First-principles data

Calculations on one Ne atom in amorphous phase of MgAl₂O₄ (at one cell's bottleneck, in a ring of 2 Al, 2 Mg and 4 O atoms, centred 1.86 Å from the nearest atom of the undisturbed glass, closest contact Ne to Al 2.13 Å) with rev-vdW-DF2 on r2SCAN+rVV10 geometries (remark: not checked against measurements; a learned potential made the glass) yield an energy barrier for permeation from the gas phase to the highest saddle point on the most favourable path through the glass of 2.41 eV and a diffusion energy barrier ΔE_diff (top of the easiest pathway through the glass, with the lowest-energy site as zero) of 2.22 eV.

Calculations on one N2 molecule in silicon-rich hydrogenated amorphous silicon nitride (SiN:H) with 13% H (modelled as Si52N56H16) (at one cell's bottleneck, in a ring of 8 Si and 6 N atoms, centred 1.22 Å from the nearest atom of the undisturbed glass, closest contact N to H 2.03 Å) with r2SCAN+rVV10 (remark: not checked against measurements; the glass is a bond-switching model; for the intact gas, which may also react with the glass) yield an energy barrier for permeation from the gas phase to the highest saddle point on the most favourable path through the glass of 3.14 eV, a diffusion energy barrier ΔE_diff (top of the easiest pathway through the glass, with the lowest-energy site as zero) of 3.15 eV and a ZPE correction to the permeation barrier of 0.06 eV.